First-principles data

We ran LDA on Cl₅Cs₂MoO (100) (I4mm) (slab thickness = 3.6 Å) and found that its E_vac − E_CBM is 4.36 eV. We ran r2SCAN on a (010)-cut slab of Al₂GaN₃ (~14 Å slab cut parallel to {110} of the cubic parent structure, with In occupying the outermost Al sites) and found that its E_vac − E_CBM is 3.63 eV. When Cl₂Cs₂F₄Se (101) (I4/m) (slab thickness = 11.6 Å) is calculated with r2SCAN, the E_vac − E_CBM is 2.91 eV. We ran sX-LDA on N₃NbSr₂ (001) (C2/c) (slab thickness = 6.2 Å) and found that its E_vac − E_CBM is 2.38 eV. When Mg₃N₂ (11-20) (R-3c) (slab thickness = 10.8 Å) is calculated with r2SCAN, the E_vac − E_CBM is 2.10 eV. We ran r2SCAN+D3(BJ) on a sheet of AcSbOSe2 (P4/nmm) (1 layer) and found that its E_vac − E_CBM is 4.90 eV. Measurements on SeZn (cubic, F-43m) find an electron affinity of 4.09 eV. When SeZn (11-20) (R3m) (slab thickness = 8.0 Å) is calculated with HSEsol, the E_vac − E_CBM is 3.41 eV. We ran revTPSS on a 2D sheet of AcIPt and found that its E_vac − E_CBM is 4.15 eV. When Pb₄SSe₄Sn (110) (C2/m) (slab thickness = 8.1 Å) is calculated with HSE06, the E_vac − E_CBM is 3.43 eV. When pyrite-type N₂Pd (110) (slab thickness = 3.4 Å) is calculated with HLE17, the E_vac − E_CBM is 5.51 eV. When GeIKO₆ (11-20) (P312) (slab thickness = 7.6 Å) is calculated with HSE06, the E_vac − E_CBM is 4.86 eV. We ran r2SCAN on a (010) film of SrWO4 (about 12 Å thick (on the ordered crystal's own axes), with S for the outermost O) and found that its E_vac − E_CBM is 4.44 eV. When a 2D sheet of Cl₂O₂W is calculated with PBEsol, the E_vac − E_CBM is 5.91 eV. We ran LAK on a 2D sheet of BrSbTe (P3m1) (thickness of 2 layers) (remark: doubtful) and found that its E_vac − E_CBM is 5.80 eV. We ran HSE06 on AlAsIn₄P₄ (100) (I-4m2) (slab thickness = 4.1 Å) and found that its E_vac − E_CBM is 3.40 eV. When BaCaOSb₂Sr₂ (100) (I4mm) (slab thickness = 9.9 Å) is calculated with LDA, the E_vac − E_CBM is 1.29 eV. We ran sX-LDA on LiSe₂Tl (110) (I-42d) (slab thickness = 8.4 Å) and found that its E_vac − E_CBM is 4.75 eV. We ran BLYP+D3(BJ) on NaORb (100) (P4/nmm) (slab thickness = 8.1 Å) and found that its E_vac − E_CBM is 0.35 eV. Measurements on HfO2 (phase not stated) find an electron affinity of 2.7 eV. When baddeleyite-type HfO₂ (100) (slab thickness = 5.0 Å) is calculated with PBEsol, the E_vac − E_CBM is 3.77 eV. When Be₂Se₅Zn₃ (11-20) (R3m) (slab thickness = 7.7 Å) is calculated with vdW-DF2, the E_vac − E_CBM is 4.00 eV. When Al₂AsSb (11-20) (P3m1) (slab thickness = 8.3 Å) is calculated with r2SCAN, the E_vac − E_CBM is 3.74 eV. When BaCoO₈Te₂ (100) (C2/m) (slab thickness = 12.7 Å) is calculated with r2SCAN+rVV10, the E_vac − E_CBM is 4.99 eV. We ran r2SCAN+rVV10 on Pb₄S₂SeTe (10-10) (R-3m) (slab thickness = 6.2 Å) and found that its E_vac − E_CBM is 4.16 eV. When Cs₂I₄Mg (100) (I4/mmm) (slab thickness = 8.7 Å) is calculated with HSE06, the E_vac − E_CBM is 2.23 eV. We ran r2SCAN on a (100) film of HgTlCl (about 9 Å thick (on the ordered crystal's own axes), with Br for the outermost Cl) and found that its E_vac − E_CBM is 3.63 eV. When Ca₂MgO₃ (11-20) (P-3m1) (slab thickness = 6.5 Å) is calculated with PBEsol, the E_vac − E_CBM is 1.54 eV. We ran HSE06 on the (100) surface of SnTaO3 (C2) (5.2 Å film) and found that its E_vac − E_CBM is 4.11 eV. We ran HSE06 on the (100) surface of barite (BaO₄S) (slab thickness = 4.4 Å) and found that its E_vac − E_CBM is 1.19 eV. When B1 AgF (001) (slab thickness = 12.2 Å) is calculated with r2SCAN, the E_vac − E_CBM is 5.47 eV. When GeO₄Sn (001) (C2/m) (slab thickness = 22.3 Å) is calculated with r2SCAN+D3(BJ), the E_vac − E_CBM is 5.63 eV. When the (001) surface of MgH2OCl2 (Pnma) (11.3 Å film) is calculated with PBEsol+D3(BJ), the E_vac − E_CBM is 2.91 eV. When C on the P site in a sheet of CaPS₃ (1 in every 6 substituted) is calculated with N12-SX (remark: doubtful: the cell's symmetry or starting geometry may have kept it from a lower structure), the E_vac − E_CBM is 6.31 eV.